We ran PBEsol on Zr6Ta3Ir2Rh [Cmmm] (+2.25% biaxial strain in the (100) plane) and found that its lowest optical phonon at the zone centre (negative if imaginary) is 44.24 cm⁻¹. When Nb2BC [Amm2, #38] is calculated with HSE06, the lowest optical phonon at the zone centre (negative if imaginary) is 138.0 cm⁻¹.